Crystal & System & Method & Remark & Result \\
\hline
hydroxylated wurtzite ZnO(0001), with 5.6 bridging OH per nm² & ordered monolayer of the aminosilane C8H21NSi (O-H* + R-SiMe2(NMe2) → O-SiMe2R* + HNMe2, R = butyl) & r²SCAN+rVV10 on rev-vdW-DF2 geometries & this kind of calculation missed its lab check; the polar slab has an unscreened field & surface coverage giving the lowest energy per molecule, out of 2.22 and 2.77 2.77 molecules/nm² \\
adsorbate-free RuAl(110) & ordered monolayer of the amine C8H19N (R-NH2 → RNH2*, R = octyl) & BEEF-vdW on rev-vdW-DF2 geometries & this kind of calculation missed its lab check; r2SCAN+rVV10's magnetism here may be an artefact & surface density that minimises the energy per adsorbed molecule (3.19, 3.99 and 5.32 compared) 3.19 molecules/nm² \\